Computed values

Calculations on the Cd2RbCsP2(11-20) surface in P-3m1 (film 11.0 angstroms in thickness) with r2SCAN meta-GGA yield a γ_surf of 0.43 J/m². Calculations on the (100) surface of MnAuAg in I4mm (5.0 Å film) with HSE06 hybrid DFT (remark: doubtful: it includes the strain energy of another functional's geometry) yield a γ_surf of 1.17 J/m². With DFT (PBEsol), we obtain for the AuTi4C2Sb(11-20) surface in P-6m2 (film 7.8 angstroms in thickness) a γ_surf of 1.99 J/m². With DFT-LDA, we obtain for the hcp hafnium(0001) surface (film 7.5 angstroms in thickness) a γ_surf of 2.00 J/m². Calculations on the FeTi4(100) surface in I4/m (film 7.1 angstroms in thickness) with r2SCAN+rVV10 yield a γ_surf of 2.64 J/m². With r2SCAN meta-GGA, we obtain for the InAg8Au2(001) surface in C2/m (film 6.2 angstroms in thickness) a γ_surf of 1.12 J/m². Calculations on the Al2ZnAu2La(11-20) surface in P-3m1 (film 4.4 angstroms in thickness) with r2SCAN+SOC (remark: doubtful: it includes the strain energy of another functional's geometry) yield a γ_surf of 1.10 J/m². With DFT (PBEsol), we obtain for the Al12Ti(001) surface in Im-3 (film 11.4 angstroms in thickness) a γ_surf of 1.14 J/m². With MACE-MPA-0 (machine-learned potential), we obtain for the SnMg2SiAs4(100) surface in I-4 (film 9.0 angstroms in thickness) a γ_surf of 0.74 J/m². With HSE06 hybrid DFT, we obtain for the NP-SnPdLa(001) surface (film 7.9 angstroms in thickness) (remark: doubtful: it includes the strain energy of another functional's geometry) a γ_surf of 1.24 J/m². Calculations on the Ru2VNb(110) surface in P4/mmm (film 8.2 angstroms in thickness) with DFT (PBEsol) yield a γ_surf of 2.91 J/m². Calculations on the AlFeCu2O4(10-10) surface in P-3m1 (film 7.3 angstroms in thickness) with PET-OMat-S (machine-learned potential) yield a γ_surf of 0.81 J/m².